With r²SCAN+rVV10, we obtain for the ZrNI/ZrSe2 vdW heterojunction a binding energy per unit area of 14.3 meV/Å², an interlayer separation of 3.60 Å and a potential step due to the interface dipole of -0.125 eV.